First-principles data

DD-PBE0 on r²SCAN geometries run on Ir interstitial in a-HfO2, total charge +2, EF halfway between the band edges, sample mean over cells with the metal at each cell's lowest-energy site (remark: not checked against measurements; a learned potential made the glass; the glass settled further in some cells) finished: solution energy (against a free Ir atom) = -3.39 eV
HSE06 on r²SCAN geometries run on interstitial In in amorphous SiBCN containing 8% H, total charge +3, EF halfway between the band edges, sample mean over cells with the metal at each cell's lowest-energy site (remark: not checked against measurements; the glass is a bond-switching model; the guest binds to a flaw of the glass in some cells; the glass settled further in some cells) finished: solution energy (against a free In atom) = -0.17 eV
PBE0-D3(BJ) on r²SCAN+rVV10 geometries run on amorphous SiO2, one CH4 molecule, at one cell's lowest site, centred 3 Å from the nearest atom of the undisturbed glass, closest contact H to O 2.44 Å (remark: not checked against measurements; a learned potential made the glass) finished: solution energy (from the free gas, negative if bound) = -0.24 eV
PBE0-D3(BJ) on r²SCAN+rVV10 geometries run on vitreous HfO2, one He atom, most favorable site in one cell, center to nearest glass atom 2.35 Å before insertion, shortest contact after insertion 2.40 Å for He–O (remark: not checked against measurements; a learned potential made the glass) finished: solution energy (from the free gas, negative if bound) = 0.20 eV